Simulation summary

crystal; space group; case; theory; remark; result; expt.
Tm3DyO6; Ibca, no. 73; -; DD-RSH-CAM; 4f levels left out; theoretical smallest vertical gap relative to the band gap Eg, both from DD-RSH-CAM 0.02 eV; -
VCoO4; Cmcm, no. 63; -; r2SCANh; -; mean atomic volume 10.5 A^3/atom; -
Ba3O8; I4/mmm, no. 139; -; DFT (r2SCAN); -; mean atomic volume 18.1 A^3/atom; -
SnZrSe; P4/nmm, no. 129; -; DFT (r2SCAN); -; "density 7.24 g/cm3; cohesive energy 4.79 eV per atom; total density of states (TDOS) at EF 0.204 per eV per atom"; -
Ti2KCO2; P63/mmc, no. 194; -; DFT (r2SCAN); -; incompressibility 162 GPa; -
SnRhCl5; P212121, no. 19; (120) slab; DFT (r2SCAN); -; γ_surf 0.02 J m-2; -
rutile chromium(IV) oxide; -; -; DFT (r2SCAN); -; formation energy -2.19 eV per atom; formation enthalpy -585 kJ/mol
Th2S3-type Ti2O3; Pnma; -; r2SCAN+U; -; "density 5.17 g/cm3; energy relative to competing phases 63 meV/atom"; Ti2O3 (corundum, R-3c): density 4.49 g/cm³
NiW4Si8P16; R3m, no. 160; -; r2SCAN+rVV10; -; "density 4.81 g/cm3; energy relative to competing phases 53 meV/atom; cohesive energy 4.88 eV per atom"; -
K2Sn2O3; I213; (310) surface; DFT (r2SCAN); may be polar; γ_surf 0.57 J m-2; -
V4MgO8; Imm2, no. 44; (101) slab; DFT (r2SCAN); -; γ_surf 1.01 J m-2; -
Tl2Se2O7; C2/c; -; r2SCAN+rVV10; -; formation energy -0.81 eV per atom; -
C4S6; P21/c, no. 14; -; hybrid DFT (HSE06); -; theoretical band gap 2.33 eV; -
PbAl7Ga8As15S; Cm, no. 8; (001) slab; DFT (r2SCAN); -; γ_surf 0.63 J m-2; -
Sc8C2N3; C2/m, no. 12; (221) slab; DFT (r2SCAN); -; E_vac − EF 2.83 eV; -
IrLi; P-6m2, no. 187; -; r2SCAN+rVV10; -; "density 12.59 g/cm3; cohesive energy 4.81 eV per atom; total density of states (TDOS) at EF 0.53 per eV per atom"; -